We ran r²SCAN+rVV10 on the etch step CF4(g) → CF3 (near the surface, with no covalent bond to it) + F (on 1 Ga) (CF4 breaking its C-F bond) on bare GaP(110) (1.25 nm² cell) (remark: not checked against measurements) and found that its adsorption energy before reaction (negative if bound) is -0.24 eV and its energy of the same dissociation (from the separated reactants to its lowest product found, which may be bonded otherwise than in the equation) is -0.72 eV. When fluorine in-diffusion at Ru(101̄0) (1.4 F atoms/nm², from the lowest-energy site within 2.15 Å below the surface to the lowest-energy site at a depth of 2.15–4.3 Å) is calculated with rev-vdW-DF2 (remark: not checked against measurements; a host atom moved far off its site), the overall barrier (without zero-point energy) is 2.43 eV, the zero-point correction to the barrier is 0.02 eV and the rate prefactor (300 °C) is 2.5e+12 s⁻¹. We ran rev-vdW-DF2//r²SCAN+rVV10 on the etch step (*O)3Si(OCH3) + HF(g) + HF(g) → (*O)2SiF(OCH3) + *OH + HF(g) (HF breaking the Si-O back bond, with a second HF as the proton's relay) on α-cristobalite SiO2(101) with 4.9 OCH3 per nm² (1.63 nm² cell) (remark: not checked against measurements) and found that its co-adsorption energy of both molecules before reaction (negative if bound) is -0.95 eV, its reaction energy (from the separated reactants to the separated products) is 0.48 eV, its reaction energy (from the separated reactants to the separated products, at the best site found) is -0.33 eV and its reaction energy (from the separated reactants to the adsorbed products, before desorption) is 0.10 eV. We ran r²SCAN on r²SCAN+rVV10 geometries on a Cl atom (in Cl3Si; bonded to Si) of reacted SiCl4 (split into Cl3Si (on Cu) and Cl (on Cu)) on bare Cu(100) (coverage 0.99 per nm²) (remark: other products may be lower) and found that its Bader charge of Cl (ground state) is -0.74 e, its Bader charge of Cl (with the core hole, counting its charge) is -0.06 e and its adsorbate's gain of Bader electrons with the core hole (which overstates the charge transfer) is 0.65. We ran RPBE on an individual Ir adatom at the Hf(0001) B-step with triangular microfacets (remark: the same calculation in r2SCAN+rVV10 missed its lab check on barriers; the adatom is metastable, as it's lower once it enters or rearranges the surface; the program warned about an electronic state) and found that its barrier for descending the step by a hop, from its upper edge is 1.859 eV, its Ehrlich-Schwoebel barrier by a hop (descent saddle less terrace saddle) is 1.389 eV and its barrier for descending the step by exchange, from its upper edge is 0.715 eV. When an Al atom (bonded to 4 O at 1.85 to 1.93 Å; 1.7 Å from the defect's centre; 4.1 Å into the amorphous Al2O3 from the interface) at an O vacancy (charge 0; 4.4 Å into the amorphous Al2O3 from the interface) in a stack of amorphous Al2O3 on β-Ga2O3(-201) is calculated with PBEsol ΔSCF on HSE06 geometries (remark: atoms' shifts narrowly missed their lab check; one small model of the interface; the glass has partly ordered; the frozen core made Al's shifts 12% off in test molecules), the core-level Al 2p binding-energy shift (relative to the mean line inside the amorphous Al2O3 without the defect) is -0.83 eV, the initial-state part of the Al 2p shift (relative to the mean line inside the amorphous Al2O3 without the defect) is 0.03 eV and the final-state (screening) part of the Al 2p shift (relative to the mean line inside the amorphous Al2O3 without the defect) is -0.86 eV. We ran DFT-PBEsol on H interface diffusion at the Cu(111) ∥ α-quartz SiO₂(0001) CSL interface (O-terminated) (surface cell ratio 4:1, misorientation 0°, ε1 = 2.8% and ε2 = 2.8% in SiO₂) (remark: the same calculation in r2SCAN missed its lab check; an idealized interface) and found that its migration barrier of the interstitial H (along [-101]) is 1.16 eV and its migration barrier of the interstitial H (along [1-21]) is 1.18 eV. When a defect pair of B on the Al site and a vacant N site (B_Al–Va_N) in aluminum nitride (AlN) (charge -1, C1 symmetry, atom: the defect's B, with 2 N and 2 Al as neighbours) is calculated with DFT-r2SCAN, the single-atom (Einstein) wavenumber (stiffest axis, with all other atoms held) is 705 cm-1, the single-atom (Einstein) wavenumber (middle axis, with all other atoms held) is 693 cm-1 and the single-atom (Einstein) wavenumber (softest axis, with all other atoms held) is 518 cm-1. When F/HfN(100) with 7.4 F atoms nm⁻² adsorbed on the originally clean surface (A = 0.81 nm² per surface cell) is calculated with r²SCAN+rVV10 (remark: r2SCAN+rVV10's magnetism here may be an artefact), the mean Bader charge (added F bonded to 1 Hf) is -0.68 e and the mean F-Hf bond length (added F bonded to 1 Hf) is 1.886 Å. We ran DFT-HSE06 on a defect pair of Si on the Hf site and an O self-interstitial (Si_Hf–Oᵢ) in ferroelectric orthorhombic hafnium oxide (charge +1, spin 1/2, about C1 symmetry, nucleus: O with 1 O at 1.31 Å, 1 Si at 1.81 Å and 1 Hf at 2.87 Å, part of the defect and with the most spin) (remark: the electron may be partly the host's own) and found that its net p spin on the atom (in its PAW sphere) is 0.486 electrons. We ran CCSD(T)//ωB97X-D3(BJ) on the gas-phase dissociative electron attachment e⁻ + SnCl3(OSiH3) → SnCl2(OSiH3)⁻ + Cl (remark: not checked against measurements) and found that its thermochemical threshold energy at 0 K is -0.46 eV. When hydrogen loss from adsorbed CHCHCHCHCCHCH (CHCHCHCHCCHCH* → CHCHCCHCHCHC* + H*) on the Ni/Si-terminated NiSi(010) slab with bulk axes b < a < c is calculated with RPBE//rev-vdW-DF2 (remark: not checked against measurements; the surface itself rearranges), the reaction energy (each species adsorbed separately) is -0.43 eV. When SiHCl₂* on Mo₃Si(110) (Si-terminated) with 8.9 Cl per nm² pre-adsorbed (lateral cell area: 1.35 nm²) is calculated with RPBE//rev-vdW-DF2 (remark: the same calculation in rev-vdW-DF2 missed its lab check on clean surfaces; the layer rearranges into a higher form than its reference, and a lower one may exist), the formation energy (against HCl(g), SiH4(g) and H2(g)) is 0.98 eV and the change in adsorption energy from the clean surface (positive if weaker) is 3.00 eV. When N₂H₄* → 2 NH₂* on CH₂CHCH₂-precovered Ir(211) (1.8 CH₂CHCH₂/nm²) (lateral cell area: 1.09 nm²) is calculated with r²SCAN+rVV10//rev-vdW-DF2 (remark: the same calculation in rev-vdW-DF2 missed its lab check on clean surfaces' barriers; any barrier to entering the layer is left out), the energy of the transition state relative to the gas-phase reactant is -1.45 eV. When a surface W atom (bonded to 10 W, and to C and W of the adsorbate; level with the adsorbate-free surface's top heavy atom) beside the adsorbed product of the step W(CO)5* → W(CO)4* + CO* (earlier: W(CO)6 dissociates at its bond to CO) on bare W(110) (coverage 0.88 per nm²) is calculated with r²SCAN ΔSCF on r²SCAN+rVV10 geometries (remark: its lab check passed, but had no case like this; the product may have lower forms), the core-level W 4f7/2 binding energy (from the Fermi level, calibrated to one measured line) is 31.04 eV, the core-level W 4f7/2 binding-energy shift (relative to the substrate's own line) is -0.36 eV, the initial-state part of the W 4f7/2 shift (relative to the substrate's own line) is -0.32 eV and the final-state (screening) part of the W 4f7/2 shift (relative to the substrate's own line) is -0.04 eV. When SiH3(NMe2) adsorbed on bare Ge(111), with adatoms and rest atoms (2×2) (associative (non-dissociative) adsorption at 0.60 nm⁻²) is calculated with r²SCAN+rVV10 (remark: this method missed its lab check), the adsorption energy (negative if bound) is -0.70 eV.